DFT results

At the optB88-vdW level, a nanosheet of trigonal MoSeTe (space group No. 156) (1 monolayer) (remark: doubtful: it includes the strain energy of another functional's geometry) shows an enthalpy of formation of -0.34 eV/atom.
At the PET-OMAD-S (machine-learned potential) level, BaCa2NBi (space group P4/mmm) shows an enthalpy of formation of -0.94 eV/atom.